Within LDA, perovskite-phase SrTiO₃ ((001) film clamped to the lattice of SrIrO3, space group Ima2, pseudocubic axes a ≤ b, single domain at 0 K and fixed strain) (remark: the same calculation in r2SCAN+rVV10 missed its lab check; the cell is polar, so this may be a frozen ferroelectric's response; its symmetry isn't settled; omits the quantum motion that keeps real SrTiO3 non-polar) is found to have a lower bound on the mean static permittivity of 150, a static permittivity normal to the film of 166, a lower bound on the static permittivity along a of 150, a lower bound on the static permittivity along b of 150 and a static permittivity along c of 166.

In the lab, PtSi (Pnma) shows a work function of 5.4 eV (approximate mid-value of reported values). Within RPBE//rev-vdW-DF2, the (102) surface of PtSi in Pnma (outer planes as cut: Pt/Si/Pt/Si at depths of 0.0/0.6/0.7/1.0 Å, axes: 5.7 × 3.6 × 6.0 Å) (remark: not checked against measurements) is found to have a work function of 4.66 eV.

Within scalar-relativistic Hartree-Fock, the N–Al pair (neutral atoms, isolated) (lowest electronic state found, head-on collision, by centre-of-mass energy) (remark: not checked against measurements) is found to have a distance of closest approach (at 1000 eV) of 0.2981 Å and a distance of closest approach (at 3000 eV) of 0.1677 Å.

The reaction [C2H5S]* + Mo(CO)6 → [C2H5S]Mo(CO)5* + CO at a full inhibitor layer of ethanethiol (bound by EtSH → C2H5S* + ½ H2; 6.1 per nm²), less one molecule per cell, on clean W(110) (1.48 nm² cell, gas at 10 Pa) was studied in transition-state theory on optB88-vdW//r²SCAN+rVV10 (remark: not checked against measurements; an unconfirmed saddle; other bonds change too; with estimated vibrations), where its log10 of the net rate per site in s⁻¹, ignoring competing reactions (150 °C) equals -5.6, its log10 of the net rate per site in s⁻¹, ignoring competing reactions (250 °C) equals -5.1 and its log10 of the net rate per site in s⁻¹, ignoring competing reactions (350 °C) equals -4.6.

The point defect N_O in InGaZnO₄ (IGZO) in P2/m (with its cations ordered, on the O site with 3 In + 1 Zn neighbours at a mean 2.12 Å, net spin 0 μB at charge +5 and 1 μB at charge +4) was studied in HSE06 (remark: it has rearranged away from the named sites; an unsure charge correction; such barriers missed their lab check, and real ones can be far lower), where its Marcus capture barrier (electron capture at charge +5) equals 0.28 eV, its classical capture barrier from the configuration-coordinate curves (hole capture at charge +4) equals 0.29 eV and its Marcus capture barrier (hole capture at charge +4) equals 0.28 eV.

Within PBEsol ΔSCF on r²SCAN+rVV10 geometries, a surface Hf atom (bonded to 6 O, and to F of the adsorbate; 1.6 Å below the adsorbate-free surface's top heavy atom; one of 2 alike) beside intact adsorbed HfF4 on hydroxylated monoclinic HfO₂ (1̄11) facet with 2.3 terminal OH and 2.3 μ-OH groups per nm² (coverage 0.76 per nm²) (remark: its lab check passed, but had no case like this; its calibration, in a metal, may not carry over; less sure for a transition metal in a compound) is found to have a core-level Hf 4f7/2 binding energy (from the vacuum level of the adsorbate-free surface, calibrated to one measured line) of 21.22 eV.

Within rev-vdW-DF2, Mo(CH2CHCHCH2)3 adsorbed on Mo(110) (remark: some starts fell apart, so it may be short-lived) is found to have a shortest bond from adsorbate Mo to surface Mo of 2.37 Å, a shortest bond from adsorbate C to surface Mo of 2.18 Å, a shortest bond from adsorbate H to surface Mo of 1.93 Å, a longest C-C bond length within the adsorbate of 1.52 Å, a longest C-H bond length within the adsorbate of 1.18 Å and a longest Mo-C bond length within the adsorbate of 2.53 Å.

The V_Ga–V_N complex in GaN (gallium nitride) (net spin 1 μB at charge +1 and 0 μB at charge 0) was studied in r²SCAN + one-dimensional multiphonon theory with HSE06 coupling (remark: from an extrapolated curve; depends on where the coupling is taken; such values missed their lab check badly, and real capture can be far faster), where its direct multiphonon capture cross-section at 300 K (hole capture at charge 0) equals 5.5e-16 cm².